| Compound | Symmetry | Case | Functional | Remark | Result |
|---|---|---|---|---|---|
| orthorhombic scandium zinc nitride (Sc2ZnN) | Cmcm | - | hybrid DFT (HSE06) | - | density of states within about 0.2 eV of the Fermi level 0.341 states/eV per atom |
| Pt4S2Se3Te3 | - | sheet | vdW-DF-cx | - | calculated gap between filled and empty levels 0.097 eV |
| monoclinic calcium ruthenium oxide (Ca2Ru3O8) | C2/m | - | DFT-PBEsol | - | calculated band gap 0.00 eV |
| tetragonal Zr-Au-Ag compound Zr2AuAg | I4/mmm | - | EAM (force field) | without LO-TO splitting | highest zone-center phonon frequency 182 cm⁻¹ |
| orthorhombic lanthanum cobalt boride (La2Co5B4) | Fmmm | ruthenium atom occupying a cobalt lattice site (Ru_Co) (site 1 of 3), 1 in every 15 substituted | r²SCAN+rVV10 | - | substitution energy -0.72 eV |
| Zn3S2Se | P31m | (10-10) surface, 17.3 Å film | MS-B86bl | - | electron affinity 3.43 eV |
| tetragonal Mg-Sc compound Mg5Sc3 | I4/mmm | - | DFT (r2SCAN) | - | density of states within about 0.2 eV of the Fermi level 0.827 states/eV per atom |
| tetragonal gadolinium osmium silicide (GdOs2Si2) | I4/mmm | (100) surface plane, thickness t = 4.1 Å | DFT (r2SCAN) | - | calculated band gap 0.00 eV |
| Pd4AuIn3 | P4/mmm | - | DFT-PBEsol | - | density of states within about 0.4 eV of the Fermi level 0.371 states/eV per atom |
| anti-bixbyite Mg3N2 | - | sodium atom occupying a magnesium lattice site (Na_Mg), 1 in every 24 substituted | DFT-PBEsol | - | net spin moment of the cell 1 μB; largest spin moment on one atom 0.190 μB |
| YFBr2 | Immm | sheet, 4 layers | vdW-DF2 | - | ionization potential 7.68 eV |
| orthorhombic Sc-Co-Zn compound ScCo2Zn | Cmcm | - | DFT (r2SCAN) | doubtful: it relaxed to a cell whose proportions differ from the given one's by over 8% | longitudinal speed of sound in a polycrystal 4.578 km/s; transverse speed of sound in a polycrystal 1.988 km/s; elastic Debye temperature 278.6 K |
| InZr2N MAX phase | - | tungsten atom occupying a zirconium lattice site (W_Zr), doped with 6.25% tungsten | DFT-PBEsol | - | density of states within about 0.4 eV of the Fermi level 0.419 states/eV per atom |
| Y3Sb2Te | - | (10-10) film, about 11 Å thick ({211} on the underlying cubic axes) | DFT-PBEsol | - | density of states within about 0.2 eV of the Fermi level 0.713 states/eV per atom |
| (10-10) hexagonal U3O8 surface | - | thickness t = 5.9 Å | DFT (r2SCAN) | - | net magnetic moment 0.18 μB per atom |
| cubic titanium carbide (Ti2C) | Fd-3m | - | AM05 | - | density of states within about 0.4 eV of the Fermi level 0.511 states/eV per atom |